Calculated properties

transition-state theory on r2SCAN+rVV10 (no better than guessing on published processes) run on bare NiAl(110) versus amorphous SiO2 with 4.1 OH per nm², initial uptake of MoOCl4 with no inhibitor, precursor at 10 Pa (remark: this method missed its lab check on sticking probabilities; first steps on ideal surfaces, not a film's selectivity; one patch of a glass that a learned potential made; the slab has a lower form; this approach missed its lab check on selectivity; uptake on NiAl(110) may be too high) finished: log₁₀(r(NiAl(110))/r(SiO2)), T = 250 °C = 1.2, log₁₀(r(NiAl(110))/r(SiO2)), T = 400 °C = 1.8, log₁₀(r(NiAl(110))/r(SiO2)), T = 550 °C = 2.3